DFT results

amorphous SiOCN (hydrogen content 11 at.%, cell composition Si₄₀O₄₀N₁₈C₁₀H₁₄), one CO2 molecule, at one cell's lowest site, centred 2.66 Å from the nearest atom of the undisturbed glass, closest contact O to H 2.09 Å by r2SCAN on r2SCAN+rVV10 geometries (remark: not checked against measurements; the glass is a bond-switching model; for the intact gas, which may also react with the glass) -> dissolution energy (referenced to the free gas, negative if favorable) -0.16 eV
hydroxylated α-Al₂O₃(0001) surface with 15.3 bridging OH groups per nm², band of the O-H stretch of weakly hydrogen-bonded OH bonded to two Al (2 modes per cell) at the reacting site after the step O-H* + SiMe3(NMe2) → O-SiMe3* + HNMe2, 1.4 nm² cell by DFT (PBEsol) (remark: not checked against measurements; the product may have lower forms; rough, from few k-points) -> sum of the two in-plane components of the infrared intensity per cell 91 km/mol
breaking of the Nb-O bond in a cluster model of Nb₂O₅, NbO(OH)₂-ONbO(OH)₂, on reaction with OH⁻ in the aqueous phase, 3 further explicit waters, etchant at 1 mol/L, hydrolysis by ωB97M-V/SMD//B3LYP-D4 (remark: this method missed its lab check; includes the metal's uptake of water; the metal may hold too few waters; forms with a further bridge, which can be much lower, were left out) -> Eel(reactant complex) − Eel(separated reactants) -175.7 kJ/mol, TS electronic energy relative to free reactants (Nb-O bond breaking) -114.3 kJ/mol, ΔE_elec of the product complex vs. separated reactants -115.6 kJ/mol
clean molybdenum (110) surface, reaction Mo(CO)6 → Mo(CO)5* + CO* at a full inhibitor layer of butanal (bound by butanal → C4H7O* + ½ H2; 5.9 per nm²), less one molecule per cell,, 1.54 nm² cell by r2SCAN+rVV10 -> transition-state Mo-C distance of the reacting pairs, shorter of the two 2.51 Å, longer reacting Mo–C bond distance at the saddle point 2.91 Å, reacting Mo···Mo separation at the saddle point 5.05 Å
4H-SiC (P6₃mc), O interstitial defect (Oᵢ), 4H polytype, charge 0, on the C site with 4 Si at 1.88 to 1.90 Å, atom: Si with 1 O at 1.59 Å and 3 C at 1.84 to 1.86 Å, 1.6 Å from the defect by r2SCAN meta-GGA -> QTAIM atomic charge of Si in the ground state 2.85 e, change in Si Bader charge relative to the perfect crystal 0.12 e
amorphous Ga-Zn oxide (Ga:Zn = 5:1), O atom (neighbours Ga at 1.86 Å (which has 3 O), Ga at 1.96 Å (5 O), Ga at 2.05 Å (6 O), Ga at 2.19 Å (5 O); 2.83 Å from the defect) at an O vacancy (charge +1; the missing O was bonded to 3 Ga; nearest metals Ga at 1.8 Å, Ga at 2.0 Å, Ga at 2.3 Å, Ga at 3.2 Å and Ga at 3.7 Å) by HSE06 on r2SCAN geometries (remark: not checked against measurements; a learned potential made the glass; this form is never the stable one in HSE06) -> contact hyperfine parameter for O-17 -63.9 MHz, smallest-magnitude ¹⁷O A-tensor principal component -54.5 MHz, intermediate-magnitude principal value of the ¹⁷O hyperfine tensor -54.7 MHz, largest-magnitude principal component of the oxygen-17 hyperfine interaction -82.4 MHz
α-quartz SiO₂, N-N pair (N_{O}–N_{O}), charge -1, spin 1/2, about C1 symmetry, nucleus: N with 2 Si at 1.67 Å, part of the defect and with the most spin by r2SCAN on HSE06 geometries (remark: HSE06, which gave the structure, may spread the hole too far) -> ¹⁴N NQCC 3.65 MHz, spin density integrated over the atom's Voronoi cell 0.574 electrons
interstitial Li in amorphous Si₄O₅N₂, charge +1, mean over cells by r2SCAN meta-GGA (remark: a learned potential made the glass) -> Bader charge on the lithium (Li) atom at the migration transition state 0.92 e, net spin moment at the migration saddle point 0 Bohr magnetons, distance between Li and the closest neighboring atom in the activated state of migration 1.96 Å, distortion energy of the amorphous matrix at the saddle point for migration 0.54 eV
β-Si3N4(0001) with 6.0 OH and 6.0 NH per nm², reaction N-H* + Hf(NMe2)4 → N-Hf(NMe2)3* + HNMe2 (Hf(NMe2)4 = tetrakis(dimethylamido)hafnium) at a full inhibitor layer of bis(dimethylamino)dimethylsilane (bound by SiMe2(NMe2)2 + H* → SiC4H12N* + C2H7N; 2.0 per nm²), less one molecule per cell,, 1.50 nm² cell, gas at 10 Pa by transition-state theory on rev-vdW-DF2//r2SCAN+rVV10 (remark: not checked against measurements; an unconfirmed saddle; other bonds change too; the slab has a lower form; with estimated vibrations) -> log10[k(250 °C)/s⁻¹] for the adsorbed precursor state reacting -6.4
Si(100)-2×1 surface saturated with H–Si–Si–OH dimers, all oriented the same way within a row, Mo atom (in MoO2; bonded to 2 O, and to 2 O of the surface) of the adsorbed product of the step O-H* + O-MoO2Cl* → (O)2MoO2* + HCl (earlier: MoO2Cl2 binds at O-H and loses Cl as HCl), coverage 0.85 per nm² by r2SCAN ΔSCF on r2SCAN+rVV10 geometries (remark: its lab check passed, but had no case like this; its calibration, in a metal, may not carry over; the product may have lower forms; less sure, as electrons probably drifted into a level that the hole pulls down; functionals disagree widely; less sure for a transition metal in a compound) -> Mo 3d5/2 binding energy (referenced to the vacuum level of the adsorbate-free surface, calibrated to one measured line) 236.13 eV
non-crystalline In–Ga–Zn oxide with [In]:[Ga]:[Zn] = 1:1:4, O atom (bonded to 1 In, 1 Ga and 1 Zn; to 1 In, 1 Ga and 2 Zn without the defect; 2.32 Å from the defect) at an O vacancy (charge +2; the missing O was bonded to 2 Ga and 1 Zn; nearest metals Zn at 2.6 Å, Ga at 3.0 Å, Zn at 3.1 Å, Ga at 3.1 Å and In at 3.1 Å) by r2SCAN meta-GGA (remark: not checked against measurements; a learned potential made the glass; includes a lasting rearrangement of the glass; without the cell's charged background, about 0.2 eV higher per unit of positive charge; with the core hole its sign may differ) -> initial-state oxygen 1s core-electron binding energy minus its mean value in the film without defects 0.14 eV, O 1s binding energy shift in the initial-state approximation, relative to the same atom without the defect -0.03 eV
Ir(C₂H₄)₂ dissociation into Ir(C₂H₄) and C₂H₄ on the Si-terminated (011) surface of IrSi (lattice axes b < a < c) by RPBE//rev-vdW-DF2 (remark: this method puts whole depositions too far uphill) -> reaction energy with each species adsorbed separately 0.32 eV
CH₃C-covered Ru/Si-terminated RuSi(110) in the CsCl structure, 0.97 nm² cell by optB88-vdW//rev-vdW-DF2 (remark: not checked against measurements; a forced packing, past saturation) -> mean formation energy per adsorbate at 11.3 per nm², against CH₄(g) and H₂(g) 2.75 eV, mean formation energy per adsorbate at 12.3 per nm², against CH₄(g) and H₂(g) 3.05 eV
gas-phase ion-pair formation e⁻ + NHEt → C2H5⁺ + NH⁻ + e⁻, parent molecule: ethylaminyl radical by r2SCAN-D4//ωB97X-D3(BJ) (remark: not checked against measurements) -> Eth (thermochemical, 0 K) 11.20 eV
electron-induced dipolar dissociation of gaseous SiClBrI₂ into I⁻ and SiClBrI⁺ by r2SCAN-D4//ωB97X-D3(BJ) (remark: not checked against measurements) -> Eth (thermochemical, 0 K) 7.44 eV
clean monoclinic HfO₂(1̄11) surface, C atom (in C6H16NSi; bonded to H, N and 2 C; one of 2 alike) of reacted SiH3(NiPr2) (split into C6H16NSi (on O) and H (on Hf)), coverage 0.76 per nm² by r2SCAN ΔSCF on r2SCAN+rVV10 geometries (remark: not checked against measurements; other products may be lower) -> core-level C 1s binding-energy shift (relative to C bonded to H, N and 2 C in gaseous SiH3(NiPr2)) -0.27 eV, initial-state part of the C 1s shift (relative to C bonded to H, N and 2 C in gaseous SiH3(NiPr2)) 0.76 eV, final-state (screening) part of the C 1s shift (relative to C bonded to H, N and 2 C in gaseous SiH3(NiPr2)) -1.03 eV
zinc-blende GeSi (F-43m), Pb on Ge's site, ordered model, neutral, 1e20 defects/cm³ by r2SCAN + T-matrix and Boltzmann transport (remark: this method missed its lab check; the real, disordered material conducts heat much less well) -> lattice thermal conductivity κL at 200 K 56.0 W m-1 K-1, lattice thermal conductivity κL at 400 K 34.7 W m-1 K-1, lattice thermal conductivity κL at 600 K 26.5 W m-1 K-1
free pair of neutral boron and germanium atoms, lowest electronic state found, relative to the separate atoms by scalar-relativistic r2SCAN (remark: not checked against measurements) -> interatomic potential energy U(r) at r = 0.1 Å 11157.8 eV, interatomic potential energy U(r) at r = 0.125 Å 7734.4 eV, interatomic potential energy U(r) at r = 0.15 Å 5590.4 eV, interatomic potential energy U(r) at r = 0.2 Å 3171.8 eV, interatomic potential energy U(r) at r = 0.25 Å 1966.7 eV, interatomic potential energy U(r) at r = 0.3 Å 1313.4 eV
ScAl₇N₈ (Cm), Ti interstitial defect (Tiᵢ), an ordered alloy, with the pure elements as reservoirs by HSE06 hybrid DFT (remark: a lower state may be missing; a hybrid suits this metal reservoir poorly; not checked against measurements) -> formation energy in the 0 charge state with the Fermi level at the valence band maximum 6.47 eV, formation energy in the -3 charge state with the Fermi level at the valence band maximum 21.85 eV
amorphous In-Ga oxide (In:Ga = 1:5), random atom, defect-free by HSE06 ΔSCF on r2SCAN geometries (remark: not checked against measurements; a learned potential made the glass) -> Eb(In 3d, highest of 4 sites) − Eb(In 3d, defect-free film mean) 0.39 eV, In 3d ΔBE spread (1σ over 4 sites) 0.35 eV, O 1s core-level shift (CLS) averaged over 16 sites and referenced to the mean O binding energy in the defect-free film -0.08 eV, lowest of 16 site-resolved oxygen 1s binding-energy shifts, with the oxygen mean in the defect-free film taken as zero -0.88 eV, Eb(O 1s, highest of 16 sites) − Eb(O 1s, defect-free film mean) 0.80 eV, O 1s ΔBE spread (1σ over 16 sites) 0.41 eV
CaAuAl (Pnma), r2SCAN structure, axes b < a < c by LAK -> areal ballistic conductance for transport normal to the (001) plane 0.357 ×10¹⁵ S/m², areal ballistic conductance for transport normal to the (100) plane 0.306 ×10¹⁵ S/m², areal ballistic conductance for transport normal to the (010) plane 0.403 ×10¹⁵ S/m², areal ballistic conductance for transport normal to the (110) plane 0.386 ×10¹⁵ S/m², areal ballistic conductance for transport normal to the (101) plane 0.345 ×10¹⁵ S/m², areal ballistic conductance for transport normal to the (011) plane 0.412 ×10¹⁵ S/m²
InP (F-43m) with 6.25% of the In atoms replaced by C (1.2×10²¹ cm⁻³), periodic array of neutral dopants, at the undoped r2SCAN+rVV10 lattice, site symmetry 3m, no spin-orbit coupling by r2SCAN meta-GGA (remark: not checked against measurements; another form is close in energy, and other methods may prefer it; other states lie between the host-like edges) -> calculated Δ(EC − EV) on doping for the host-like band edges -0.424 eV
monoclinic (P21/c) ZrO2 with Sr on 3.12% of the cation sites and compensating vacancies on 1.56% of the O sites, clamped to the polar phase's (001) plane at 0% biaxial strain, in its own lowest orientation, one quasi-random Zr31SrO63 cell by r2SCAN+rVV10 -> ECN(Sr) 5.7, mean bond length at Sr sites 2.400 Å, ECN(Zr) 6.6, mean bond length at Zr sites 2.138 Å, ECN(O) 3.4, mean bond length at O sites 2.140 Å
gaseous SiF⁺, singlet, cation of: fluorosilylidyne radical by ωB97X-D3(BJ) -> Hirshfeld charge on Si 1.07 e, Hirshfeld charge on F -0.07 e
tetragonal perovskite BaTiO₃, substitutional W impurity at the Ba site (W_{Ba}) by DD-RSH-CAM (remark: the perfect host is probably unstable at 0 K; spin-orbit coupling matters here, and is left out; less sure for a partly filled d or f shell) -> (4+/3+) charge transition level above the VBM 2.71 eV, (4+/3+) charge transition level below the CBM 1.64 eV, (3+/2+) charge transition level above the VBM 2.96 eV, (3+/2+) charge transition level below the CBM 1.40 eV
gas-phase electron-impact dissociative ionization e + MgBr(OH) → MgBr⁺ + OH + 2e by CCSD(T)//ωB97X-D3(BJ) (remark: not checked against measurements) -> Eth (thermochemical, 0 K) 12.31 eV
bare silicon (001) wafer surface, 2×1 reconstructed, reaction S (adatom) + Si (top layer) → S (top layer) + Si (adatom) (an adatom's exchange into the top layer), 2.36 nm² cell by transition-state theory on rev-vdW-DF2//r2SCAN+rVV10 (remark: not checked against measurements; a bare dimer is flat rather than buckled in some state; its electronic state is in doubt) -> log10 k (k in s⁻¹) at 400 °C 0.5, log10 k (k in s⁻¹) at 600 °C 3.4, log10 k (k in s⁻¹) at 800 °C 5.2, log10 k (k in s⁻¹) at 1000 °C 6.5
freestanding ZrO₂ membrane with (1̄01) faces and 10 cation layers, derived from the monoclinic P21/c polymorph, bare by r2SCAN+rVV10 (remark: not checked against measurements; the k-mesh can miss a band edge) -> mean electron affinity χ of the two faces, referenced to the bulk conduction band minimum 2.42 eV
C (Fd3̄m), Zn interstitial defect (Znᵢ), neutral, 1e20 defects/cm³ by r2SCAN + T-matrix and Boltzmann transport (remark: this method missed its lab check) -> mode-averaged phonon-defect scattering rate at 4 THz with only the interatomic force constants (IFCs) perturbed 0.62 ns⁻¹, mode-averaged phonon-defect scattering rate at 6 THz with only the interatomic force constants (IFCs) perturbed 3.5 ns⁻¹, mode-averaged phonon-defect scattering rate at 8 THz with only the interatomic force constants (IFCs) perturbed 14 ns⁻¹, mode-averaged phonon-defect scattering rate at 12 THz with only the interatomic force constants (IFCs) perturbed 210 ns⁻¹, mode-averaged phonon-defect scattering rate at 16 THz with only the interatomic force constants (IFCs) perturbed 210 ns⁻¹, mode-averaged phonon-defect scattering rate at 24 THz with only the interatomic force constants (IFCs) perturbed 150 ns⁻¹
amorphous InGaZnO4, O atom (bonded to 1 In, 1 Ga and 2 Zn; 3.38 Å from the defect) at interstitial H (charge -1; as H on metal; nearest metals Zn at 1.6 Å, In at 1.9 Å, Zn at 2.6 Å, Ga at 3.0 Å and In at 3.3 Å) by HSE06 on r2SCAN geometries (remark: such values missed their lab check; a learned potential made the glass; usually not the lowest form at this charge) -> NQCC C_Q for ¹⁷O 3.47 MHz
the reaction cyclo[C(CC)CHCHCCHCH]* → cyclo[C(CC)CCHCCHCH]* + H* on Ru(10-11) by RPBE//rev-vdW-DF2 -> activation energy from the adsorbed reactant 0.84 eV
reaction H₂* + Br* → HBr* + H* on Al-terminated Al₃Ta(110) by RPBE//rev-vdW-DF2 (remark: not checked against measurements) -> reaction energy with each species adsorbed separately 1.55 eV